When MoTa₄S₃Se₇ (R3m) is calculated with v2-sregTM, the mean density of states in a window of roughly ±0.4 eV centred on E_F is 0.539 states/eV per atom.
We ran HISS on a Ta_Nb center (3-fold site) in CuNb₂CS₂ (P3m1) (1 in 8) and found that its mean density of states in a window of roughly ±0.4 eV centred on E_F is 0.188 states/eV per atom.
When Sc2AsSb (P4/mmm) is calculated with r²SCAN, the mean density of states in a window of roughly ±0.4 eV centred on E_F is 0.136 states/eV per atom.
When InY₃La₁₂ (P4/mmm) is calculated with r2SCAN+D3(BJ), the mean density of states in a window of roughly ±0.4 eV centred on E_F is 1.350 states/eV per atom.